Within DFT (PBEsol), a film with its surfaces parallel to the (001) planes of intermetallic Pd4Ni (parent-cubic {100} orientation, thickness of about 9 Å, with replacement of the outermost palladium by platinum) is found to have a net magnetic moment of 0.37 μB/atom.
A neutral Cu interstitial in Sn2Si5CGe6 (space group P1) (28-atom cell) was studied in r2SCAN meta-GGA, where its largest shift of a host atom equals 1.262 Å.
the (11-20) hexagonal NaBC surface (space group P6_3/mmc, hexagonal) (film thickness 5.6 Å) was studied in HISS, where its theoretical band gap equals 1.90 eV.
the (11-20) MAX-phase Ti2GaC surface (film thickness 4.6 Å) was studied in r2SCAN meta-GGA, where its work function equals 3.66 eV.
Within DFT (PBEsol), the (100) orthorhombic NaAgN2O4 surface (space group Fdd2, orthorhombic) (film thickness 3.8 Å) is found to have a mean distance to the nearest neighbour of 1.499 Å, a distance between the film's outermost nuclei of 2.871 Å and a shortest distance between two atoms of 1.243 Å.
Within r2SCAN meta-GGA, the (001) perovskite CaRuO3 surface (film thickness 10.6 Å) is found to have a net magnetic moment of 0.40 μB/atom.
Within GAM, a (10-10) film of Sr2CaAg6 (about 7 Å thick ({11-20} on the underlying hexagonal axes)) (remark: doubtful) is found to have a density of states within about 0.2 eV of the Fermi level of 0.406 states/eV per atom.
triclinic intermetallic TaNb3Mo (space group P-1, triclinic) was studied in BEEF-vdW, where its density of states within about 0.4 eV of the Fermi level equals 1.123 states/eV per atom.
Within r2SCAN meta-GGA, a Sb_Se center in a sheet of Sn2S3Se (substituted fraction x = 1/6) is found to have a net spin moment of the cell of 1 μB and a largest spin moment on one atom of 0.354 μB.
Ag substituting for Ru (site 5 of 5) in Ru5Co (space group P-3m1) (2.5% Ag) was studied in r2SCAN meta-GGA, where its density of states within about 0.4 eV of the Fermi level equals 0.874 states/eV per atom, its spin polarisation near the Fermi level equals -7.92 %, its net spin moment of the cell equals 12.28 μB and its largest spin moment on one atom equals 1.807 μB.
Within DFT (PBEsol), monoclinic Sn4GeSiC2 (space group Pm, monoclinic) is found to have a density of states within about 0.4 eV of the Fermi level of 0.258 states/eV per atom.
Ca3Bi3As2PSe2S (space group P1) was studied in mTASK, where its mean electron effective mass equals 1.30 m_e.
monoclinic strontium zinc fluoride (SrZn2F6) (space group C2/m, monoclinic) was studied in PET-MAD-S 1.6 (machine-learned potential), where its volume equals 14.6 Å³/atom.
A 2D sheet of triclinic BiSb2GaTe6 (space group P1, triclinic) (1-layer) was studied in rVV10, where its ionization energy equals 5.25 eV.
tetragonal CsCaHCl2 (space group P4/mmm, tetragonal) was studied in vdW-DF-cx, where its volume equals 26.8 Å³/atom.
trigonal magnesium zinc aluminum germanide (Mg3ZnAl3Ge2) (space group P31m, trigonal) was studied in DFT (PBEsol), where its density of states within about 0.4 eV of the Fermi level equals 0.300 states/eV per atom.
Within mBEEF, the (100) monoclinic intermetallic TaPt5 surface (space group C2/m, monoclinic) (film thickness 12.6 Å) is found to have a work function of 5.31 eV.
A W_Mo center in tetragonal intermetallic Ti2MoPd (space group P4/mmm, tetragonal) (substituted fraction x = 1/8) was studied in r²SCAN+rVV10, where its substitution energy equals 0.33 eV.
Within DFT (PBEsol), tetragonal barium magnesium copper arsenide (BaMgCuAs2) (space group I-4m2, tetragonal) is found to have a density of states within about 0.2 eV of the Fermi level of 0.455 states/eV per atom.
The (001) surface of monoclinic rubidium oxide (RbO3) (space group P2_1/c, monoclinic) (film thickness 11.2 Å) was studied in HSE06 hybrid DFT, where its theoretical band gap equals 1.32 eV.
Within PBEsol+SOC, the (100) tetragonal intermetallic MoCr3Rh4 surface (space group I4/mmm, tetragonal) (film thickness 3.7 Å) (remark: not the ground state; doubtful: the run may have ended in a false, metastable or unconverged electronic or spin state) is found to have a net magnetic moment of 0.89 μB/atom.
Within HSE06 hybrid DFT, an In_Au center in tetragonal barium magnesium gold silicide (BaMg2AuSi) (space group I4mm, tetragonal) (substituted fraction x = 1/5) is found to have a density of states within about 0.4 eV of the Fermi level of 0.330 states/eV per atom.
Within HSE06 hybrid DFT, the (010) surface of NbVO5 (space group P21/m) (5.5 Å film) is found to have a surface energy of 0.48 J/m2.
cubic actinium vanadium aluminum oxide (Ac2VAlO6) (space group Fm-3m, cubic) was studied in DFT (PBEsol), where its density of states within about 0.4 eV of the Fermi level equals 0.332 states/eV per atom, its spin polarisation near the Fermi level equals 99.99 % and its largest spin moment on one atom equals 1.513 μB.